Cu2TeSe2 (space group #12) by r²SCAN+rVV10 => width of the hyperbolic energy window 0.64 eV, chroma 2, CIE L* 78.8, redness (a*) -1, b* (yellowness/blueness) 1, smallest principal value of ħω_p 2.61 eV
InTaO3 (space group #12) by HSE06 => calculated lowest direct bandgap 2.56 eV, density 6.52 g cm⁻³, E_compound − E_competing phases 73 meV per atom